Ge in Si(001) at −4% strain under H at Δμ = −0.4 eV by DFT-r2SCAN → surface energy (E$_{surf}$) 0.721 J/m2, threshold chemical potential for clearing -1.02 eV, distance from a phase boundary 0.30 eV, energy change on segregation -0.0171 eV